Calculated properties

MgZnO2 in Pmn21 (+0.8% biaxial strain in the (001) plane) was studied in PBE, where its E(ε) − E(0) equals 0.959 meV atom⁻¹ and its mean biaxial stress (tension positive) equals 1.574 GPa.